{"formula": "rhombohedral B6P", "sg": "R-3m", "xc": "HSE06@PBE", "calculated minimum vertical band gap [eV]": 3.476}
{"formula": "orthorhombic ordered Sr0.5Ca0.5Y2O4", "sg": "Amm2", "case": "(001) biaxial strain, ε = -2.4%", "xc": "hybrid DFT (HSE06)", "calculated minimum vertical band gap [eV]": 4.578}
{"formula": "C4H4TlI3N2", "sg": "P-1", "case": "at 4 GPa", "xc": "HSEsol", "calculated minimum vertical band gap [eV]": 2.293}
{"formula": "trigonal ordered In0.5Al0.5P0.5As0.5", "sg": "P3m1", "case": "+1.5% axial strain in the [1-100] direction", "xc": "hybrid DFT (HSE06)", "calculated minimum vertical band gap [eV]": 1.540, "hole effective mass (harmonic mean over directions) [m₀]": 0.242, "strain energy E_s [meV atom⁻¹]": 1.688, "σ (uniaxial, tension positive) [GPa]": 1.529}
{"formula": "tetragonal LiAgAl2Se4", "sg": "I-4", "xc": "DFT-PBEsol", "calculated minimum vertical band gap [eV]": 2.022}
{"formula": "tetragonal ordered LaAs2O4Br0.5Cl0.5", "sg": "I4/mmm", "xc": "M06-SX", "calculated minimum vertical band gap [eV]": 2.042}
{"formula": "CuC2N3", "sg": "Cmcm", "xc": "DD-RSH-CAM", "calculated minimum vertical band gap [eV]": 4.905, "median ħω of optical transitions [eV]": 8.497}
{"formula": "rhombohedral LuZnPO", "sg": "R-3m", "case": "+1.2% axial strain in the [0001] direction", "xc": "hybrid DFT (HSE06)", "calculated minimum vertical band gap [eV]": 1.755, "strain energy E_s [meV atom⁻¹]": 1.350, "σ (uniaxial, tension positive) [GPa]": 2.100}
{"formula": "rhombohedral BaCaPBr", "sg": "R-3m", "xc": "hybrid DFT (HSE06)", "calculated minimum vertical band gap [eV]": 2.893}
{"formula": "triclinic C8H14O6S2", "sg": "P-1", "xc": "B3LYP+SOC", "calculated minimum vertical band gap [eV]": 6.482}
{"formula": "tetragonal ordered MgSn0.5Si0.5N2", "sg": "I-4", "xc": "PBEsol+D3", "calculated minimum vertical band gap [eV]": 2.530}
{"formula": "Mg3LuSc2N3O3", "sg": "C2/m", "xc": "hybrid DFT (HSE06)", "calculated minimum vertical band gap [eV]": 1.943, "hole effective mass (harmonic mean over directions) [m₀]": 0.335}